Calculated properties

Calculations on a Sn_{Pb} center in PbO2 (lead(IV) oxide) (Pnma) (1 in 8) with r²SCAN yield a density of states within about 0.4 eV of the Fermi level of 0.448 states/eV per atom. With HSE, we obtain for the Nb2TaHf3C6 (010) surface (C2/m) (9.6 Å film) a calculated band gap of 0.00 eV. Calculations on the CuCo5 (11-20) surface (P-6m2) (7.4 Å film) with GGA-PBEsol yield a calculated band gap of 0.00 eV. Calculations on a Mo_{V} center in V2HfBaO8 (P-3m1) (1 in 6) with MS0 (remark: doubtful: it includes the strain energy of another functional's geometry) yield a substitution energy of 2.66 eV. Calculations on a Br_{S} center (site 2 of 3) in Ta2PtS6 (C2/m) (1 in 18) with HSE06+D3(BJ) yield a density of states within about 0.4 eV of the Fermi level of 0.097 states/eV per atom. Calculations on FePd2Ni5 (I4/mmm) with GGA-PBEsol yield a transverse speed of sound in a polycrystal of 3.066 km/s and an elastic Debye temperature of 450.7 K. Calculations on InNa5O4 (Pmmn) with r2SCAN+D3(BJ) yield a calculated widest gap near the Fermi level of 2.388 eV and a calculated gap between filled and empty levels of 2.388 eV. Calculations on a neutral C interstitial in LaAu2AgAl2 (P-3m1) (24-atom cell) with HSE yield a density of states within about 0.4 eV of the Fermi level of 0.337 states/eV per atom.